DFT results

gaseous ZrCl(NMe2)2 (name: chlorobis(dimethylamido)zirconium) was studied in ωB97X-D3(BJ), where its zero-point energy equals 4.488 eV.